The reaction C2H5S2* → C2H4 + HS* + S* at a full inhibitor layer of 1,2-ethanedithiol (bound by ethanedithiol → C2H5S2* + ½ H2; 3.2 per nm²) on bare Ru(0001) (1.57 nm² cell) was studied in r²SCAN+rVV10 (remark: this method missed its lab check on layers' densities and losses), where its activation barrier equals 0.27 eV.
Within optB88-vdW//r²SCAN+rVV10, the reaction AlH3(NMe3) → AlH3* + NMe3* (AlH3(NMe3) = trihydrido(trimethylamine)aluminium) at a full inhibitor layer of aniline (bound by aniline → C6H6N* + ½ H2; 4.5 per nm²) on bare TiN(100) surface (1.78 nm² of surface per supercell) (remark: not checked against measurements; a higher saddle may lie on the way; from a constrained structure, not a true saddle; its electronic state is in doubt; the inhibitors move aside, over an unknown barrier) is found to have an activation barrier (from the adsorbed state) of 2.67 eV.
The reaction Ru(PhEt)(Et-chd) → Ru(Et-chd)* + PhEt* (Ru(PhEt)(Et-chd) = (1-ethyl-1,4-cyclohexadiene)(ethylbenzene)ruthenium) on Co(0001) (clean surface) (1.47 nm² of surface per supercell) was studied in RPBE//r²SCAN+rVV10 (remark: r2SCAN+rVV10 missed its lab check on barriers; from a constrained structure, not a true saddle; the adsorbed molecule has a nearly broken bond), where its activation barrier (from the adsorbed state) equals -0.25 eV.
The reaction O-H* + CoCp(CO)2 → O-Co(CO)2* + CpH (CoCp(CO)2 = dicarbonyl(cyclopentadienyl)cobalt) on amorphous HfO2 with 6.7 OH per nm² (1.19 nm² cell) was studied in rev-vdW-DF2//r²SCAN+rVV10 (remark: r2SCAN+rVV10 missed its lab check on barriers; one patch of a glass that a learned potential made; other bonds change too; the saddle may be that of another motion), where its activation barrier (from the adsorbed state) equals 1.82 eV and its transition-state energy (relative to the separated reactants) equals 1.03 eV.
The reaction C6H6N* + H* → aniline at a full inhibitor layer of aniline (bound by aniline + OH* → C6H6N* + H2O; 3.3 per nm²) on hydroxyl-covered hexagonal La₂O₃(0001) (OH coverage 10.0 nm⁻²) (1.20 nm² of surface per supercell) was studied in rev-vdW-DF2//r²SCAN+rVV10 (remark: r2SCAN+rVV10 missed its lab check on layers' densities and losses; the slab has a lower form; the surface has many forms, and lower ones may exist), where its activation barrier equals 0.69 eV and its reaction energy (to the adsorbed products) equals 0.36 eV.
Within r²SCAN+rVV10, the reaction Si-H* + Hf(NEtMe)4 → Si-Hf(NEtMe)3* + HNEtMe (Hf(NEtMe)4 = tetrakis(ethylmethylamido)hafnium) on (0001) face of 4H-SiC with a single hydrogen atom on every outermost silicon (1.56 nm² of surface per supercell) (remark: this method missed its lab check on barriers; a lower path may exist; on the hexagonally stacked one of this polytype's two terraces; the saddle may be that of another motion) is found to have an activation barrier (from the adsorbed state) of 1.67 eV and a transition-state energy (relative to the separated reactants) of 1.02 eV.
Within r²SCAN+rVV10, the reaction Si-H* + Hf(NEtMe)4 → Si-NEtMe* + HfH(NEtMe)3 (Hf(NEtMe)4 = tetrakis(ethylmethylamido)hafnium) on α-cristobalite SiO₂(101) surface with 4.9 Si-H groups per nm² (1.63 nm² of surface per supercell) (remark: this method missed its lab check on barriers; an unconfirmed saddle) is found to have an activation barrier (from the adsorbed state) of 0.49 eV and a transition-state energy (relative to the separated reactants) of -0.20 eV.
Within r²SCAN+rVV10, the reaction Si-H* + MoCl5 → Si-MoCl4* + HCl on Si₀.₅Ge₀.₅(100)-(2×1) with the dangling bond of each dimer atom saturated by one H (1.22 nm² of surface per supercell) (remark: this method missed its lab check on barriers; one random arrangement of the alloy) is found to have an activation barrier (from the adsorbed state) of 0.73 eV and a transition-state energy (relative to the separated reactants) of -0.10 eV.
Within ωB97M-V//r²SCAN+rVV10, the reaction O-H* + Hf(OtBu)4 → O-Hf(OtBu)3* + tBuOH (Hf(OtBu)4 = tetrakis(tert-butoxo)hafnium) on a-Si₂N₂O with mixed termination (1.7 NH₂ + 3.4 OH + 3.4 NH per nm²) (1.18 nm² of surface per supercell) (remark: r2SCAN+rVV10 missed its lab check on barriers; a lower, reacted state exists; crowded by its periodic images; its edge-sharing tetrahedra may be unusually reactive; one patch of a glass that a learned potential made; the slab has a lower form) is found to have an activation barrier (from the adsorbed state) of 0.41 eV.
Within rev-vdW-DF2//r²SCAN+rVV10, the reaction MoCl5 → MoCl4* + Cl* at a full inhibitor layer of (3-aminopropyl)triethoxysilane (bound by APTES → SiC7H18NO2* + C2H5O*; 1.3 per nm²), less one molecule per cell, on W(110) (clean surface) (1.48 nm² of surface per supercell) (remark: not checked against measurements; its electronic state is in doubt) is found to have an activation barrier (from the adsorbed state) of 0.08 eV.
Within ωB97M-V//r²SCAN+rVV10, the reaction Ru(CO)3(chd·H)* + H2 → Ru(CO)2(chd·H)(H2)* + CO on amorphous TiO2 with 4.1 OH per nm², carrying the product of O-H* + Ru(chd)(CO)3 → O-Ru(CO)3(chd·H)* (1.46 nm² of surface per supercell) (remark: not checked against measurements; a lower path may exist; one patch of a glass that a learned potential made; the ligand could probably leave far faster unaided) is found to have an activation barrier (from the adsorbed state) of 1.38 eV and a transition-state energy (relative to the separated reactants) of 1.24 eV.
The reaction Mo(NMe2)2(NMe2·H)* + H2 → MoH(NMe2)(NMe2·H)* + HNMe2 on amorphous Ta2O5 with 4.7 OH per nm², carrying the product of O-H* + Mo(NMe2)4 → O-Mo(NMe2)3* + HNMe2 (with further changes of bonds) (1.27 nm² of surface per supercell) was studied in HSE06-D3(BJ)//r²SCAN+rVV10 (remark: not checked against measurements; one patch of a glass that a learned potential made; the precursor's own reaction is doubtful; the slab has a lower form), where its activation barrier (from the adsorbed state) equals 1.13 eV, its transition-state energy (relative to the separated reactants) equals 0.96 eV, its reaction energy (from the separated reactants to the adsorbed products) equals -0.16 eV, its reaction energy (from the separated reactants to the separated products) equals 0.61 eV and its desorption energy of the gaseous product equals 0.77 eV.